Calculated properties

With TASK, we obtain for H-decorated O vacancy near the interface of amorphous SiO2 on amorphous InGaZnO4 (interface model 2) (within non-crystalline InGaZnO4, 6.4 Å from interface no. 2) (remark: one site in one model; shallow levels aren't counted; the passivant doesn't stay bonded at the defect; includes a wider rearrangement of the stack) a most stable defect charge state with the Fermi energy at the amorphous InGaZnO4 valence-band edge of 3 e and a stable charge state at the CBM of amorphous InGaZnO4 of 1 e.